Simulation summary

r2SCAN+rVV10 run on Ti₂AlC(0001)/cubic CdSe(110) interface finished: minimum interfacial distance = 2.49 Å, interfacial dipole = 0.17 eV
r2SCAN+rVV10 run on TaN(10-11) (P-6m2)/In₆S₇(001) interface finished: minimum interfacial distance = 2.40 Å, interfacial dipole = -0.84 eV
r2SCAN+rVV10 run on ScAl₃(110)/MgMoO₄(110) interface finished: minimum interfacial distance = 1.77 Å, interfacial dipole = -0.05 eV
r2SCAN+rVV10 run on FeRh(110)/GaSb(110) interface finished: minimum interfacial distance = 2.47 Å, interfacial dipole = 0.46 eV
r2SCAN+rVV10 run on Im-3m V(111) on P63/mmc WS2(0001) finished: minimum interfacial distance = 2.25 Å, interfacial dipole = -0.76 eV
r2SCAN+rVV10 run on Ni₂Si(100)/SrZnF₄(112) interface finished: minimum interfacial distance = 1.90 Å, interfacial dipole = 0.50 eV
r2SCAN+rVV10 run on Sn(110)/hexagonal MoTe₂(0001) interface finished: minimum interfacial distance = 3.64 Å, interfacial dipole = -0.03 eV
r2SCAN+rVV10 run on Hf(10-11)/ZnSe(110) interface finished: minimum interfacial distance = 2.69 Å, interfacial dipole = -0.01 eV
r2SCAN+rVV10 run on TiO(20-1)/AcOBr(001) interface finished: minimum interfacial distance = 2.86 Å, interfacial dipole = 0.09 eV
r2SCAN+rVV10 run on VRh₃(100)/FeSe₂(101) interface finished: minimum interfacial distance = 2.43 Å, interfacial dipole = 0.41 eV
r2SCAN+rVV10 run on CuAl(11-2)/YNiSb(110) interface finished: minimum interfacial distance = 2.39 Å, interfacial dipole = 0.89 eV
r2SCAN+rVV10 run on Cu₂SnTe₃(010)/AlInN₂(100) [wurtzite (11-20)] interface finished: minimum interfacial distance = 1.93 Å, interfacial dipole = 0.58 eV
r2SCAN+rVV10 run on Fd-3m SrPd2(100) on P42/nmc HfO2(001) finished: minimum interfacial distance = 2.27 Å, interfacial dipole = -0.65 eV
r2SCAN+rVV10 run on Pt₃Si(10-1)/ZnSe(110) interface finished: minimum interfacial distance = 2.32 Å, interfacial dipole = 0.30 eV
r2SCAN+rVV10 run on Fm-3m Ir2P(110) on Fd-3m La2Zr2O7(110) finished: minimum interfacial distance = 2.07 Å, interfacial dipole = 1.75 eV
r2SCAN+rVV10 run on Rh(100)/SrAgP(10-10) interface finished: minimum interfacial distance = 2.26 Å, interfacial dipole = 1.38 eV
r2SCAN+rVV10 run on TaS₂(0001)/CeO₂(111) interface finished: minimum interfacial distance = 3.03 Å, interfacial dipole = 0.13 eV
r2SCAN+rVV10 run on Im-3m Cs(110) on P63/mmc MnTe(10-10) finished: minimum interfacial distance = 3.67 Å, interfacial dipole = -2.28 eV
r2SCAN+rVV10 run on Lu(10-11)/SnO₂(110) interface finished: minimum interfacial distance = 2.09 Å, interfacial dipole = -2.05 eV
r2SCAN+rVV10 run on HoHg(110)/MgCl₂(0001) interface finished: minimum interfacial distance = 3.32 Å, interfacial dipole = 0.89 eV
r2SCAN+rVV10 run on Fe(111)/TlInTe₂(110) interface finished: minimum interfacial distance = 2.51 Å, interfacial dipole = 0.04 eV
r2SCAN+rVV10 run on Pm-3m Ti3AlN(100) on Pmna PdP2O6(010) finished: minimum interfacial distance = 1.98 Å
r2SCAN+rVV10 run on Y₅Ge₃(0001)/SiO₂(101) (I-42d) interface finished: minimum interfacial distance = 2.30 Å
r2SCAN+rVV10 run on Fd-3m LuRh2(100) on Pna21 ZnGeN2(010) finished: minimum interfacial distance = 1.96 Å, interfacial dipole = -1.11 eV
r2SCAN+rVV10 run on PrMg(100)/RbBr(100) interface finished: minimum interfacial distance = 3.24 Å, interfacial dipole = 1.29 eV
r2SCAN+rVV10 run on Im-3m Mo(111) on P-3c1 Mg4Ta2O9(0001) finished: minimum interfacial distance = 2.16 Å, interfacial dipole = 1.90 eV
r2SCAN+rVV10 run on Ta₂C(01-11)/cubic La₂O₃(110) interface finished: minimum interfacial distance = 1.95 Å, interfacial dipole = 3.37 eV
r2SCAN+rVV10 run on Fm-3m HfN(100) on Fd-3m Si(111) finished: minimum interfacial distance = 2.72 Å
r2SCAN+rVV10 run on BaNb₄O₆(001)/MgF₂(100) interface finished: minimum interfacial distance = 1.99 Å, interfacial dipole = -2.71 eV
r2SCAN+rVV10 run on Fe₃O₄(100)/monoclinic Ga₂O₃(100) interface finished: minimum interfacial distance = 1.98 Å, interfacial dipole = -0.05 eV
r2SCAN+rVV10 run on P63/mmc Ti2AlC(0001) on P63mc ZnO(10-10) finished: minimum interfacial distance = 2.04 Å, interfacial dipole = 0.22 eV
r2SCAN+rVV10 run on NiAl(110)/BeO(10-10) interface finished: minimum interfacial distance = 2.16 Å, interfacial dipole = 0.97 eV